Calculated properties

With PBE0-D3(BJ), we obtain for gaseous MoBr5 a shortest Mo-Br bond in the coordination sphere of the central atom of 2.328 Å, a largest Mo-Br separation between central Mo and a ligand Br of 2.433 Å, an intrinsic atomic orbital charge on the central Mo of 0.98 e and a Bader charge of the central Mo atom of 1.75 e.